Simulation summary

SrSbTeO₆ in No. 163 by DFT (r2SCAN) => Sb 5s orbital occupancy per atom 0.7, DOS-weighted average of E − E_VBM over occupied Sb 5s states -10.05 eV, Sb 5p orbital occupancy per atom 1.0, DOS-weighted average of E − E_VBM over occupied Sb 5p states -6.81 eV, Te 5s orbital occupancy per atom 1.3, DOS-weighted average of E − E_VBM over occupied Te 5s states -10.11 eV